Q: What does GGA-PBEsol give for the niobium ruthenium iridium oxide Nb2RuIrO8 (Imm2)?
A: The net moment is 0.07 μB per atom.

Task: estimate the GGA-PBEsol result for VCuCd2 intermetallic (P4/mmm) (in the VCuGa2 lattice).
Answer: net moment 0.25 μB per atom